First-principles data

1. near-interface W vacancy in the amorphous Al2O3/monolayer WSe2 stack, 3.2 Å into the monolayer WSe2 from interface 2, at a site bonded to 6 Se, Fermi level at the VBM of monolayer WSe2, against bcc W: HISS (remark: one site in one model; a hybrid's energy for a metal is a doubtful reference; not checked against measurements) ΔHf (q = +1) 6.23 eV, ΔHf (q = 0) 6.13 eV
2. adsorbed SiF3 on tetragonal WSi2(112) (Si termination, 9.6 F/nm² preadsorbed), 1.24 nm² surface supercell: optB88-vdW//rev-vdW-DF2 (remark: the same calculation in rev-vdW-DF2 missed its lab check on clean surfaces; the surface itself rearranges; the layer rearranges into a higher form than its reference, and a lower one may exist; an adsorbed state may be short-lived; may include a further rebuilding of the surface) formation energy taking HF(g), SiH4(g) and H2(g) as reference states -3.84 eV, adsorption energy penalty vs. the clean surface (positive = weaker binding) 1.02 eV
3. a Si vacancy near the interface of Al2O3 on Si(001), 0.4 Å into the Si from interface 2, the lower (001) face of Si against Al2O3, at a site bonded to 2 O + 2 Si, Fermi level at the VBM of Si, against Si: HSE (remark: one site in one model; includes a wider rearrangement of the stack; the carrier is trapped on other atoms nearby; its rebonding leaves an atom further out short of a bond; not converged with the cell's size; not checked against measurements) ΔHf (q = +1) 3.37 eV
4. SiH2CH3 adsorbed on Ni-terminated δ-Ni2Si(100) (axes b < a < c) precovered with 13.4 Si per nm², 1.05 nm² cell: optB88-vdW//rev-vdW-DF2 (remark: the same calculation in rev-vdW-DF2 missed its lab check on clean surfaces; the surface itself rearranges) formation energy taking CH4(g), SiH4(g) and H2(g) as reference states -0.75 eV, adsorption energy penalty vs. the clean surface (positive = weaker binding) 0.78 eV
5. surface-bound CH3CH2C on silicon-terminated Mo5Si3(110): optB88-vdW//rev-vdW-DF2 (remark: the same calculation in rev-vdW-DF2 missed its lab check) formation energy relative to CH4(g) and H2(g) 1.86 eV
6. O interstitial near the Al2SiO5/GaN(0001) interface, 1.3 Å into the amorphous Al2SiO5 from interface 2, the N face, (000-1), of GaN against Al2SiO5, bonded to 2 Al + 1 Si at charge +2, bonded to 3 Al at charge -2, Fermi level at the VBM of GaN, against O2 molecules: r²SCAN (remark: one site in one model; its depth differs with its charge; not checked against measurements) ΔHf (q = -1) 1.65 eV
7. vacant Ga site near the interface of pseudomorphic In0.5Ga0.5As on InP(001), 2.3 Å into the In0.5Ga0.5As from interface 1, at a site bonded to 4 As, Fermi level at the VBM of In0.5Ga0.5As, against α-Ga: HISS (remark: one site in one model; the defect moves or rebonds away from this site; not converged with the cell's size; a hybrid's energy for a metal is a doubtful reference; not checked against measurements) ΔHf (q = +1) 3.13 eV, ΔHf (q = 0) 3.97 eV, ΔHf (q = -1) 4.95 eV
8. interstitial H near the GeO2/Ge(001) interface, 2.5 Å into the Ge from interface 2, bonded to 1 O at charge +1, bonded to 1 Ge at charge -1, Fermi level at the VBM of Ge, against H2 molecules: HSE (remark: one site in one model; includes a wider rearrangement of the stack; not converged with the cell's size; its depth differs with its charge; not checked against measurements) ΔHf (q = +1) 1.00 eV
9. In on Al's site near the interface of Al2O3 on As-terminated In0.5Ga0.5As(001), 1.3 Å into the amorphous Al2O3 from interface 1, the upper As-terminated (001) face of In0.5Ga0.5As against Al2O3, at a site bonded to 4 O, Fermi level at the VBM of In0.5Ga0.5As, against tetragonal In and fcc Al: HISS (remark: one site in one model; a hybrid's energy for a metal is a doubtful reference; not checked against measurements) ΔHf (q = 0) 3.07 eV
10. In on Si's site near the interface of pseudomorphic Si0.75Ge0.25 on Si(001), 2.0 Å into the Si from interface 1, at a site bonded to 4 Si, Fermi level at the VBM of Si0.75Ge0.25, against tetragonal In and Si: HSE (remark: one site in one model; a hybrid's energy for a metal is a doubtful reference; not checked against measurements) ΔHf (q = 0) 1.77 eV, ΔHf (q = -1) 1.69 eV
11. SiI2N(CH3)2 on the mixed silicon/titanium-terminated Ti5Si3 (0001) surface: r2SCAN+rVV10//rev-vdW-DF2 (remark: the same calculation in rev-vdW-DF2 missed its lab check; run without spin, with rev-vdW-DF2's change with spin added; the program warned about an electronic state; some starts fell apart, so it may be short-lived) formation energy against CH4(g), NH3(g), SiH4(g), HI(g) and H2(g) -3.52 eV
12. SiH2I on PtSi(011) (axes b < a < c), Si termination, precovered with 5.1 F per nm², 1.58 nm² surface supercell: optB88-vdW//rev-vdW-DF2 (remark: the same calculation in rev-vdW-DF2 missed its lab check on clean surfaces) formation energy taking SiH4(g), HI(g) and H2(g) as reference states -1.21 eV, adsorption energy penalty vs. the clean surface (positive = weaker binding) 0.61 eV
13. In replacing Hf near the interface of an amorphous HfO2 layer on amorphous InGa3Zn2O8, 0.6 Å into amorphous HfO2 from interface 2, site bonded to 6 O, EF at the VBM of amorphous InGa3Zn2O8, vs tetragonal In and hcp Hf: r²SCAN (remark: one site in one model; not checked against measurements) ΔHf (q = 0) 7.22 eV, ΔHf (q = -1) 7.49 eV
14. SiHCl2 adsorbate on the NiSi(111) slab with mixed Ni–Si termination and a pre-existing adlayer of 8.6 CO units per nm², 1.16 nm² surface supercell: optB88-vdW//rev-vdW-DF2 (remark: the same calculation in rev-vdW-DF2 missed its lab check on clean surfaces; the layer rearranges into a higher form than its reference, and a lower one may exist) formation energy taking HCl(g), SiH4(g) and H2(g) as reference states -1.89 eV, adsorption energy penalty vs. the clean surface (positive = weaker binding) 0.87 eV
15. O_i near the o-Hf0.5Zr0.5O2(100)/a-SiO2 interface, 4.8 Å into the amorphous SiO2 from interface 1, bonded to 2 Si at charge 0, bonded to 2 Si at charge -2, Fermi level at the VBM of orthorhombic Hf0.5Zr0.5O2, against O2 molecules: r²SCAN (remark: one site in one model; the defect moves or rebonds away from this site; its depth differs with its charge; not checked against measurements) ΔHf (q = -1) 4.08 eV, ΔHf (q = -2) 6.44 eV
16. NH2 adsorbed on Ru(0001) with a precoverage of 2.9 PF3 nm⁻², 1.02 nm² surface supercell: RPBE//rev-vdW-DF2 (remark: the same calculation in rev-vdW-DF2 missed its lab check on clean surfaces) formation energy relative to NH3(g) and H2(g) -0.22 eV, adsorption energy penalty vs. the clean surface (positive = weaker binding) -0.03 eV
17. cyclo[C(CH)CHCHCHCH] adsorbed on Ir(100): optB88-vdW//rev-vdW-DF2 (remark: the same calculation in rev-vdW-DF2 missed its lab check) formation energy relative to CH4(g) and H2(g) 4.45 eV
18. interstitial H near the interfaces of the Si(001)/SiO2/HfO2 stack, 2.8 Å into the amorphous SiO2 from interface 3, the second interface of SiO2 with HfO2, bonded to 1 O at charge +1, bonded to 1 Si at charge -1, Fermi level at the VBM of Si, against H2 molecules: r²SCAN (remark: one site in one model; includes a wider rearrangement of the stack; its rebonding leaves an atom further out short of a bond; not checked against measurements) ΔHf (q = -1) 0.97 eV
19. N on O's site near the interface of monoclinic HfO2(001) on amorphous SiO2, 0.5 Å into the monoclinic HfO2 from interface 2, at a site bonded to 2 Hf + 1 Si, Fermi level at the VBM of monoclinic HfO2, against N2 molecules and O2 molecules: HSE (remark: one site in one model; not checked against measurements) ΔHf (q = +2) 3.08 eV, ΔHf (q = +1) 4.03 eV, ΔHf (q = 0) 5.08 eV, ΔHf (q = -1) 7.22 eV
20. Cl_i in a-In-Ga-Zn-O (In:Ga:Zn = 2:3:1), site-averaged, EF at the CBM, relative to ½Cl2: HISS (remark: a learned potential made the glass; not checked against measurements) charged-state formation energy (q = -1) -1.25 eV
21. vacant O site near the boundary between non-crystalline HfO2 and non-crystalline Al2O3, site in the amorphous Al2O3 film, 3.0 Å off interface 1, CN = 3 (Al), electron chemical potential at the a-HfO2 VBM, with respect to O2 molecules: HSE (remark: one site in one model; not checked against measurements) ΔHf (q = 0) 6.27 eV
22. Al(CH3)2 on the Al-terminated CuAl2(001) slab (θ phase, initial I adatom density 6.8 per nm²), 1.46 nm² surface supercell: RPBE//rev-vdW-DF2 (remark: the same calculation in rev-vdW-DF2 missed its lab check on clean surfaces) E_f [reference phases: Al(s), CH4(g), H2(g)] 1.01 eV
23. interstitially incorporated N2 molecule in amorphous-phase In2O3, at a site beside a void where it rests at charge 0 as an N2 molecule, with N bonded to no metal, and N bonded to In at 2.53 Å, In at 2.64 Å, Fermi level at the conduction band minimum, against N2 gas: DD-PBE0 (remark: a learned potential made the glass; not checked against measurements; without dispersion; one site in one model; includes a lasting rearrangement of the glass) charged-state formation energy (q = 0) 1.56 eV
24. interstitial H in amorphous In-Sc oxide (In:Sc = 5:1), mean over sites, Fermi level at the conduction band minimum, against ½H2: HSE (remark: a learned potential made the glass; not checked against measurements; some of its traps are shallow in r2SCAN, and may ionise in a larger cell) charged-state formation energy (q = -1) 0.71 eV
25. CH on the Si-terminated (10-12) surface of NbSi2 precovered with 2.0 N/nm², 1.53 nm² surface supercell: RPBE//rev-vdW-DF2 (remark: the same calculation in rev-vdW-DF2 missed its lab check on clean surfaces; the surface itself rearranges; the search may have missed a lower arrangement of the layer) formation energy relative to CH4(g) and H2(g) 1.17 eV, adsorption energy penalty vs. the clean surface (positive = weaker binding) 0.05 eV
26. Cl on O's site in amorphous In-Ga oxide (In:Ga = 3:1), at an O site originally bonded to Ga at 1.89 Å, Ga at 1.98 Å, In at 2.15 Å, In at 2.45 Å, Fermi level at the conduction band minimum, against ½Cl2 and ½O2: HISS (remark: a learned potential made the glass; not checked against measurements; one site in one model; includes a lasting rearrangement of the glass) charged-state formation energy (q = +1) 2.32 eV
27. TiO on the mixed nitrogen/titanium-terminated TiN (100) surface: rev-vdW-DF2 (remark: this method missed its lab check) E_f [reference phases: Ti(s), H2O(g), H2(g)] -0.69 eV
28. CH3CH2CH2 on the mixed aluminum/ruthenium-terminated RuAl (110) surface: optB88-vdW//rev-vdW-DF2 (remark: the same calculation in rev-vdW-DF2 missed its lab check) formation energy relative to CH4(g) and H2(g) 1.41 eV
29. COOH(ads) on Rh(211) with an initial acetylacetonate coverage of 1.7 per nm², 1.78 nm² cell, acac: acetylacetonate: optB88-vdW//rev-vdW-DF2 (remark: the same calculation in rev-vdW-DF2 missed its lab check on clean surfaces) formation energy taking H2O(g), CH4(g) and H2(g) as reference states 0.57 eV
30. vacancy on the Si site near the interface of SiO2 and relaxed Si0.5Ge0.5 (001), 1.8 Å into the Si0.5Ge0.5 from interface 2, at a site bonded to 1 Ge + 1 O + 2 Si, Fermi level at the VBM of Si0.5Ge0.5, against Si: HISS (remark: one site in one model; not checked against measurements) ΔHf (q = -2) 4.64 eV
31. a Ga vacancy near the interface of pseudomorphic Al0.5Ga0.5N on GaN(0001), 3.6 Å into the GaN from interface 1, the Ga face, (0001), of GaN against Al0.5Ga0.5N, at a site bonded to 4 N, Fermi level at the VBM of GaN, against α-Ga: r²SCAN (remark: one site in one model; a broken-symmetry spin state; not checked against measurements) ΔHf (q = +1) 7.39 eV
32. Ru2Al3 (space group I4/mmm), neutral vacant Ru site (Va_{Ru}): PBEsol on r2SCAN geometries (remark: not checked against measurements) formation energy referenced to bulk Ru 2.42 eV